Computed values

| Compound | Symmetry | Functional | Electronic permittivity by r2SCAN |
|---|---|---|---|
| Na2BaSe2 | P-3m1 | r2SCAN meta-GGA | 4.09 |
| Rb2AgC3 | R3m | r2SCAN meta-GGA | 2.74 |
| Li2NCl2 | I4/mmm | r2SCAN meta-GGA | 2.62 |
| zircon-type ScPO4 | I41/amd | r2SCAN meta-GGA | 3.55 |
| Cu2WO4 | Fmm2 | r2SCAN meta-GGA | 8.32 |
| CsPO3 | Pnma | r2SCAN meta-GGA | 2.31 |
| LiAuF2 | R-3m | r2SCAN meta-GGA | 5.38 |
| CaBi2Te2S2 | R-3m | r2SCAN meta-GGA | 11.56 |